DFT results

hybrid DFT (HSE06) gives a Sn-on-As substitution (Sn_As) in orthorhombic Ga₂AlAsSb₂ (#21) (x_Sn = 12.5%) a calculated widest gap near the Fermi level of 0.850 eV and a calculated gap between filled and empty levels of 0.000 eV. DD-r2SCANH predicts that monoclinic GaB₄As₅ (#8) has a calculated widest gap near the Fermi level of 1.120 eV and a calculated gap between filled and empty levels of 1.120 eV. DFT (r2SCAN) predicts that a Br-on-Te substitution (Br_Te) in tetragonal CuZn₂GaTe₄ (#121) (1/16 substitution) has a calculated widest gap near the Fermi level of 0.603 eV and a calculated gap between filled and empty levels of 0.000 eV. HISS gives a 2D sheet of Sn₂HfF₈ a calculated widest gap near the Fermi level of 6.300 eV and a calculated gap between filled and empty levels of 6.300 eV. hybrid DFT (HSE06) gives tetragonal RbBe₄As₃ (#123) a calculated widest gap near the Fermi level of 1.048 eV and a calculated gap between filled and empty levels of 1.048 eV. hybrid DFT (HSE06) predicts that a H-on-O substitution (H_O) (site 1 of 4) in monoclinic Ba₂ZnO₃ (#15) (1/12 substitution) has a calculated widest gap near the Fermi level of 3.798 eV and a calculated gap between filled and empty levels of 0.000 eV. B1WC gives trigonal Zn₆S₃Se₂Te (#156) a calculated widest gap near the Fermi level of 1.197 eV and a calculated gap between filled and empty levels of 1.197 eV. hybrid DFT (HSE06) gives a P-on-N substitution (P_N) (site 2 of 4) in monoclinic Sc₅Al₃N₈ (#10) (1/16 substitution) a calculated widest gap near the Fermi level of 0.754 eV and a calculated gap between filled and empty levels of 0.754 eV.